Calculated properties

Q: What does G0W0 from r2SCAN give for BPS3 (space group #198) (start: r²SCAN)?
A: The min. Eg^dir (G0W0, r2SCAN start) is 4.33 eV and the smallest vertical gap minus band gap by single-shot GW on r2SCAN orbitals is 0.04 eV.